| formula | space group | system | method | remark | result |
|---|---|---|---|---|---|
| (11-20) Ti4GaAlN2 surface | P-6m2 | 5.9 Å film | HSE | - | density of states N(E) averaged over approximately EF ± 0.2 eV 0.419 states/eV per atom |
| In2Ga2BAs5 | R3m | (11-20) surface, 8.0 Å film | DFT-LDA | - | calculated smallest direct gap 1.014 eV |
| Sr2Ca6SiGe3 | Pm | - | PET-OMat-S+D3(BJ) (machine-learned potential) | - | transverse wave speed cT in a polycrystalline solid 2.646 km s⁻¹; Debye temperature ΘD from the average sound velocity 287.2 K |
| Ag12In6Sn | R-3 | Sn(Ag)^0 (10-fold site), 38-atom cell | GGA-PBEsol | - | density of states N(E) averaged over approximately EF ± 0.4 eV 0.294 states/eV per atom |
| Cs2NaTlF6 | Fm-3m | Va(Na)^0, 40-atom cell, from the pure elements | PET-OMat-S (machine-learned potential) | - | formation energy 5.73 eV |
| Ta8Pd | - | (100) slab, about 10 Å thick | GGA-PBEsol | - | density of states N(E) averaged over approximately EF ± 0.2 eV 1.093 states/eV per atom |
| TiNbMnRu | F-43m | - | PBEsol+SOC | - | calculated Eg 0.00 eV |
| Pb6S2Se3Te | P-3m1 | Te(S)^0, 48-atom cell | HSE | - | calculated width of the largest electronic gap close to EF 0.775 eV; calculated HOMO-LUMO gap 0.775 eV |
| Sr2HfTe4 | Pbam | - | LAK | doubtful: it includes the strain energy of another functional's geometry | E_form -1.36 eV/atom |
| (001) ZrSnO4 surface | C2/c | 3.8 Å film | DFT-LDA | - | E_vac − E_VBM 7.21 eV |
| TiRuZn | I4mm | Va(Zn)^0, 27-atom cell | GGA-PBEsol | - | calculated HOMO-LUMO gap 0.000 eV |
| Ba2MgAg3Sn4 | C222 | As(Sn) (site 1 of 3), 1 in 12 | r²SCAN | - | substitution energy -0.04 eV |
| (001) CoPd2 surface | C2/m | 5.9 Å film | HSE | - | calculated Eg 0.00 eV |
| Fe4Co3 | I4/mmm | - | r²SCAN | - | net spin moment 2.44 Bohr magnetons per atom |
| double perovskite Ba2InSbO6 | - | Hg(In), 1 in 4 | GAM | doubtful: it includes the strain energy of another functional's geometry | substitution energy 4.86 eV |
| La2Rh4Ge3Si | P-4m2 | neutral Ge vacancy (4-fold site), 40-atom cell | vdW-DF3-opt2 | - | density of states N(E) averaged over approximately EF ± 0.4 eV 0.605 states/eV per atom |
| (100) Ag8Sb surface | I4/mmm | 4.3 Å film | PET-OMat-S (machine-learned potential) | - | specific surface energy 0.84 J m-2 |
| FeCoNi2 | P-3m1 | (11-20) surface, 7.4 Å film | r2SCAN+rVV10 | - | E_vac − EF 4.31 eV |
| MgCdZnSe3 | Imm2 | - | r2SCAN+D3(BJ) | - | E_form -0.99 eV/atom |
| Al3NP2 | P63mc | - | HSE | - | calculated width of the largest electronic gap close to EF 0.938 eV; calculated HOMO-LUMO gap 0.938 eV |
| (11-20) RuCo2Ag surface | P3m1 | 6.6 Å film | GGA-PBEsol | - | specific surface energy 2.18 J m-2 |
| NbW2Mo4 | Fmmm | - | PET-OMat-S (machine-learned potential) | - | cell volume per atom 16.2 A^3/atom |
| LaPd6Bi | P4/mmm | Li(Pd) (next to 4 La and 8 Pd), 1 in 24 | HSE | - | density of states N(E) averaged over approximately EF ± 0.4 eV 0.295 states/eV per atom |
| InGa4P4Sb | Imm2 | - | GGA-PBEsol | - | calculated HOMO-LUMO gap 0.076 eV |
| (100) Sc5SbSe5 surface | C2/m | 5.8 Å film | r²SCAN | - | specific surface energy 1.40 J m-2 |
| Mn3SnN | Pm-3m | S(N), 1 in 7 | GGA-PBEsol | - | unit-cell parameter a 3.857 Å; mean distance between the dopant and its 6 nearest neighbours 2.083 Å; lattice volume change on a per-atom basis 3.223 % |
| (001) TaNb5Mo6 surface | Immm | 13.5 Å film | HSE | - | E_vac − EF 4.59 eV |
| HfTiTa2Pt2S12 | P1 | - | r2SCAN+D3(BJ) | - | density 6.316 g/cm3; ⟨dNN⟩ 2.404 Å; unit-cell parameter a 6.767 Å; b lattice parameter 6.970 Å; unit-cell edge length c 8.889 Å; average nearest-neighbor distance around Hf (CN = 6) 2.531 Å |
| AlB6N7 | C2 | Ga substituting for B (site 3 of 3), 1 in 24 | GGA-PBEsol | doubtful: the cell isn't fully relaxed | substitution energy 3.26 eV |
| (11-20) ScAlN2 surface | P3m1 | 5.0 Å film | GGA-PBEsol | - | E_vac − E_CBM 2.53 eV |
| In5Sn | R32 | Va(In)^0 (next to 9 In and 3 Sn), 24-atom cell, Sn-rich | r²SCAN | - | formation energy 0.27 eV |
| (010) La3Al4Ge2 surface | C2/m | 4.3 Å film | rev-vdW-DF2 | doubtful: it includes the strain energy of another functional's geometry | specific surface energy 1.27 J m-2 |